DFT results

ZnSiO3 (R3m), (11-20) surface, 6.3 Å film by DFT-PBEsol => IP 6.5 eV
TiFePt$_{2}$ (I4/mmm, No. 139) by HSE12s => calculated energy band gap 0.0 eV
HfGeS (P4/nmm, No. 129), (100) surface plane, 9.0 Å film by DFT-PBEsol => vacuum work function 4.5 eV
Sr$_{5}$Ga$_{9}$ (C2/m, No. 12), neutral V$_{\mathrm{Ga}}$ center (3-fold site), 42-atom cell by hybrid DFT (HSE06) => electronic density of states near the Fermi level (within about 0.4 eV) 0.354 states/eV per atom
Mg$_{2}$CdZn$_{2}$O$_{5}$ (C2, No. 5), neutral V$_{\mathrm{Zn}}$ center, 30-atom cell, from the pure elements by DFT-PBEsol => defect formation enthalpy ΔH$_{f}$ 6.2 eV
ordered Zr$_{0.375}$Ti$_{0.625}$N (F222, No. 22), P$_{\mathrm{N}}$ center (site 2 of 5), 1 in 16 by DFT (LDA) => electronic density of states near the Fermi level (within about 0.4 eV) 0.424 states/eV per atom
ZrSnS3Se (Pmn21), neutral Sn interstitial, 24-atom cell, from the pure elements by DFT (r2SCAN) (remark: doubtful: it includes the strain energy of another functional's geometry) => defect formation enthalpy ΔH$_{f}$ -0.1 eV
MoSeTe (P6$_{3}$mc, No. 186) by hybrid DFT (HSE06) (remark: doubtful: it includes the strain energy of another functional's geometry) => enthalpy of formation -0.5 eV per atom
Sr$_{2}$AgGe$_{2}$ (C2/m, No. 12), neutral V$_{\mathrm{Ag}}$ center, 30-atom cell by hybrid DFT (HSE06) => electronic density of states near the Fermi level (within about 0.4 eV) 0.361 states/eV per atom
LaYAuZn (F-43m), neutral La-on-Au antisite, 32-atom cell, from the pure elements by optPBE-vdW => defect formation enthalpy ΔH$_{f}$ 2.5 eV
ordered ScSe$_{0.5}$S$_{0.5}$ (P6$_{3}$/mmc, No. 194), Cl$_{\mathrm{Se}}$ center, 1 in 8 by r²SCAN+rVV10+SOC => ΔE$_{sub}$ 0.8 eV
YPtAg (Cmcm, No. 63), (010) surface plane, 19.0 Å film by LDA (VWN) => calculated energy band gap 0.0 eV